Computed values

PET-OMat-S (machine-learned potential) gives Ru7Rh2Ni (space group No. 156) a Voigt–Reuss–Hill shear modulus of 142.0 GPa, an E_Hill of 362.6 GPa, a single-crystal elastic constant C11 of 485.1 GPa, a single-crystal elastic constant C12 of 165.1 GPa, a single-crystal elastic constant C13 of 156.7 GPa and a single-crystal elastic constant C33 of 513.0 GPa.
hybrid DFT (HSE06) predicts that Y2Se2Te (space group Immm) has a Voigt–Reuss–Hill shear modulus of 22.64 GPa, an E_Hill of 57.54 GPa, a Poisson's ratio from the Hill-averaged bulk and shear moduli of 0.271, a vL (polycrystal) of 3.879 km/s, a vt (polycrystal) of 2.175 km/s and a Debye temperature from elastic constants of 226.6 K.
DFT (r2SCAN) gives Cu2ZnSiS2Se2 (space group No. 5) a Voigt–Reuss–Hill shear modulus of 34.76 GPa, an E_Hill of 91.03 GPa and a Poisson's ratio from the Hill-averaged bulk and shear moduli of 0.309.
PET-MAD-S 1.6+D3(BJ) (machine-learned potential) predicts that Cd2Zn2TeS3 (space group No. 8) has a Voigt–Reuss–Hill shear modulus of 20.07 GPa, an E_Hill of 54.10 GPa, a maximum phonon frequency at Γ (simulation cell) of 323.5 cm^-1, an alloy formation enthalpy from the P3m1 parent compounds CdZnTe2 and CdZnS2 of 42.16 meV atom⁻¹, a Poisson's ratio from the Hill-averaged bulk and shear moduli of 0.347 and a vL (polycrystal) of 4.150 km/s.